{"compound": "Al5NbTa2", "space_group": "#139", "method": "DFT-HSE06", "remark": "doubtful: it includes the strain energy of another functional's geometry", "enthalpy of formation [eV atom⁻¹]": -0.37}
{"compound": "ordered Ca3Al0.5Ga0.5O", "space_group": "#225", "method": "DFT-PBEsol", "enthalpy of formation [eV atom⁻¹]": -1.38}
{"compound": "SnRhS", "space_group": "#14", "method": "MS-PBEl", "remark": "doubtful: it includes the strain energy of another functional's geometry", "enthalpy of formation [eV atom⁻¹]": -0.50}
{"compound": "Ti3S4Se2", "space_group": "#156", "method": "rev-vdW-DF2", "enthalpy of formation [eV atom⁻¹]": -1.21}